Computed values

Compound	System	Method	Remark	Fermi-referenced Ru 3d5/2 XPS binding energy calibrated to a single measured peak [eV]	Ruthenium 3d5/2 core-electron binding energy shift (ΔCEBE) from the same level in the substrate [eV]
bare Ru(0001) surface	surface Ru atom (bonded to H and 9 Ru, and to C and Si of the adsorbate; 0.1 Å above the adsorbate-free surface's top heavy atom) beside reacted SiMe3Cl (split into C3H9Si (on Ru) and Cl (on Ru)), adsorbate coverage of 0.99 per nm²	PBEsol ΔSCF on r²SCAN+rVV10 geometries	its lab check passed, but had no case like this; other products may be lower	279.73	-0.26